DFT results

With PET-OMat, harmonic, on a structure that the potential relaxed and DFT didn't, we obtain for B1 N1 [F-43m, No. 216] a TO phonon at Γ of 1010 cm⁻¹. Experiment gives it a zone-centre TO phonon of 1055 cm⁻¹ (cubic, polycrystal, Raman scattering).

With r2SCAN+rVV10, we obtain for Zr5Ge3 [P63/mcm] a lattice constant a of 8.064 Å and a lattice constant c of 5.595 Å. Experiment gives Zr5Ge3 (P63/mcm) a = 7.99 Å.